Computed values

Within PBEsol, In₂Ga₃PAs₄ (R3m) is found to have a shear modulus (Hill average) of 35.45 GPa, a Young's modulus (Hill average) of 89.88 GPa, an elastic constant C11 of 116.5 GPa, an elastic constant C12 of 40.67 GPa, an elastic constant C13 of 34.06 GPa and an elastic constant C33 of 129.8 GPa. BaTeSe2 (P4mm) was studied in HSE06, where its density of states within about 0.4 eV of the Fermi level equals 0.124 states/eV per atom. Within r2SCAN, InTeS (Cmcm) (at 3 GPa) is found to have a density of states within about 0.2 eV of the Fermi level of 0.194 states/eV per atom. CoRh7 (Fm-3m) was studied in PET-OMat-S (machine-learned potential) (remark: not the ground state), where its bulk modulus equals 223 GPa. YHfRuIr (I4/mmm) was studied in WC (remark: doubtful: it includes the strain energy of another functional's geometry), where its formation energy equals -0.73 eV per atom. Within r2SCAN+D3(BJ), YSbO₄ (P2₁/c) is found to have a hole mass (harmonic mean over directions) of 2.642 m_e. Within Stillinger-Weber (force field), Hg3ZnSTe3 (R3m) (+1.2% biaxial strain in the (11-20) plane) (remark: without LO-TO splitting) is found to have a highest zone-center phonon of 376 cm⁻¹. Within SOGGA11, InAl2As2Sb (Pm) (remark: without LO-TO splitting) is found to have a highest zone-center phonon of 369 cm⁻¹.